Calculated properties

With TASK, we obtain for a C vacancy near the interface of nitrided SiO$_2$ on the polar faces of 4H-SiC (3.2 Å into the 4H-SiC from interface 2, the C face, (000-1), of 4H-SiC against nitrided SiO2, at a site bonded to 4 Si) (remark: one site in one model; includes a wider rearrangement of the stack; the carrier is trapped on other atoms nearby; involves a charge that breaks a bond of the interface's own; not converged with the cell's size; the same calculation in HSE06 missed its lab check) an effective correlation energy U (charge +1) of 0.44 eV.